Calculated properties

With DFT (LDA), we obtain for 4-layer MoS2 with AbA CaC AbA BcB stacking (bottom-up stacking notation, uppercase anions) (remark: not checked against measurements) an interlayer distance between the facing atomic planes of layers 1 and 2 from the bottom of 2.893 Å, an interlayer distance between the facing atomic planes of layers 2 and 3 from the bottom of 2.898 Å and an interlayer distance between the facing atomic planes of layers 3 and 4 from the bottom of 2.891 Å.
With HSE06 ΔSCF on r²SCAN+rVV10 geometries, we obtain for a surface Al atom (bonded to 5 O, and to N of the adsorbate; 1.9 Å below the adsorbate-free surface's top heavy atom) beside intact adsorbed HNEtMe on amorphous Al2O3 surface at a coverage of 7.2 OH per nm² (surface concentration Γ = 0.90 nm⁻²) (remark: one small patch, and a learned potential made the glass; the surface is metastable, as it has a lower form) an Al 2p3/2 BE shift from the substrate signal of 0.47 eV.
With DFT-r2SCAN, we obtain for a Zn atom (neighbours O at 1.81, 1.85 and 1.97 Å; nearest metal Ga at 2.89 Å; 2.44 Å from the defect) at an O vacancy (charge +2; the missing O was bonded to 2 In and 2 Zn; nearest metals In at 2.4 Å, Zn at 2.4 Å, Zn at 2.5 Å, In at 2.7 Å and Ga at 3.4 Å) in amorphous InGaZnO4 of low density (5.24 g/cm³) (remark: such values missed their lab check; a learned potential made the glass) a ⁶⁷Zn NMR quadrupolar coupling parameter C_Q of 55.1 MHz and an EFG tensor asymmetry of 0.69.
With DFT-r2SCAN, we obtain for an O atom (bonded to 4 Zn; 3.66 Å from the defect) at an O vacancy holding one H (charge -1; as H on metal; the missing O was bonded to 2 Ga and 2 Zn; nearest metals Ga at 1.8 Å, Ga at 2.2 Å, Zn at 2.4 Å, Zn at 2.6 Å and Zn at 2.9 Å) in non-crystalline In–Ga–Zn oxide with [In]:[Ga]:[Zn] = 1:3:6 (remark: not checked against measurements; a learned potential made the glass; metals trap two of the electrons, and in HSE06 such forms are almost never as stable as charge +1; without the cell's charged background, about 0.2 eV higher per unit of positive charge; with the core hole its sign may differ) an initial-state O 1s binding energy relative to the average for oxygen in the defect-free film of -0.15 eV and a change in the atom's initial-state O 1s binding energy on introducing the defect of -0.29 eV.
Calculations on the unimolecular decomposition of SnFBr3(g) to SnFBr2(g) and Br(g) with PBE0-D3(BJ)//ωB97X-D3(BJ) (remark: not checked against measurements) yield a BDE at 0 K of 2.94 eV.
With r²SCAN+rVV10//rev-vdW-DF2, we obtain for MoO(OH)Br2(a) → MoO2Br2(a) + H(a) on the Mo(110) facet (remark: this method puts whole depositions too far uphill) a reaction energy for separately adsorbed reactants and products of -1.09 eV.
Calculations on a C atom (in CH3; bonded to 3 H, and to Hf of the surface) of reacted InMe3 (split into C2H6In (on F) and CH3 (on Hf)) on fluorinated m-HfO2(-111) at a coverage of 18.3 F atoms nm⁻² (surface concentration Γ = 0.76 nm⁻²) with PBEsol ΔSCF on r²SCAN+rVV10 geometries (remark: not checked against measurements; the surface is metastable, as it has a lower form; other products may be lower) yield a C 1s binding energy shift with respect to C bound to 3 H and one In in gaseous trimethylindium of 0.62 eV.
Calculations on the aqueous GeH(OH)2-SiH3 + HF2⁻ reaction (Ge–Si cleavage, SiGe cluster model) (3 more waters included explicitly, 1 mol dm⁻³ etchant, proceeds directly with no adduct) with PBE0-D3(BJ)/SMD//B3LYP-D4 (remark: this method missed its lab check) yield a ΔGRC relative to isolated reactants (T = 25 °C) of 15.3 kJ mol⁻¹, a Gibbs energy of the first transition state relative to the separated reactants (Ge-F forms, Ge-Si breaks and 2 H transfers, 25 °C) of 141.6 kJ/mol, a ΔG of the intermediate vs. separated reactants (bond broken, new group bound to the center, 25 °C) of 128.0 kJ mol⁻¹, a G_rel of the 2nd TS (3 H transfers, T = 25 °C, zero at isolated reactants) of 126.0 kJ mol⁻¹ and a ΔG of the product complex vs. separated reactants (25 °C) of -7.8 kJ mol⁻¹.
Calculations on an O atom (bonded to 2 Si at 1.62 to 1.64 Å with an angle of 134°; 6.0 Å into the amorphous SiO2 from the interface at the C face (000-1) of 4H-SiC) in a stack of nitrided SiO2 on the polar faces of 4H-SiC with HSE06 ΔSCF (remark: atoms' shifts narrowly missed their lab check; one small model of the interface) yield an O 1s BE shift (reference: mean peak position inside the amorphous SiO2 film) of 0.13 eV.
With r²SCAN-D4//ωB97X-D3(BJ), we obtain for the gas-phase dissociation RhCp(NCMe) → Rh(NCMe) + Cp (NCMe: acetonitrile) (remark: not checked against measurements) a BDE at 0 K of 3.14 eV.
Calculations on orthorhombic Zr-Al compound ZrAl in Cmcm, orthorhombic (0.2 at.% Al-rich) with PBEsol + transition-state theory with r²SCAN vibrations (remark: the same calculation in r2SCAN missed its lab check on diffusion in compounds; a lower path may exist) yield a diffusion activation energy Q of Al along [100] for net transport, not tracer diffusion, at 300 °C of 2.32 eV, a log10 D_Al (cm²/s) at 100 °C, ∥ a, net transport, not tracer of -33.7, a log10 D_Al (cm²/s) at 300 °C, ∥ a, net transport, not tracer of -22.8 and a log10 D_Al (cm²/s) at 400 °C, ∥ a, net transport, not tracer of -19.7.
Calculations on the reaction Mo(cht)(CO)3 → Mo(cht)(CO)2* + CO (Mo(cht)(CO)3 = tricarbonyl(cycloheptatriene)molybdenum) at a full inhibitor layer of acetic acid (bound by AcOH + NH2* → C2H3O2* + NH3; 4.3 per nm²), less one molecule per cell, on NH2/NH-terminated amorphous Si3N4 (4.3 NH2/nm², 4.3 NH/nm²) (1.16 nm² supercell, gas pressure 10 Pa) with transition-state theory on r²SCAN+rVV10 (remark: not checked against measurements; its edge-sharing tetrahedra may be unusually reactive; one patch of a glass that a learned potential made; the slab has a lower form; with estimated vibrations) yield a common logarithm of the net per-site reaction rate in s⁻¹ at 150 °C, competition from other reactions ignored of -12.0, a common logarithm of the net per-site reaction rate in s⁻¹ at 250 °C, competition from other reactions ignored of -10.0 and a common logarithm of the net per-site reaction rate in s⁻¹ at 350 °C, competition from other reactions ignored of -8.6.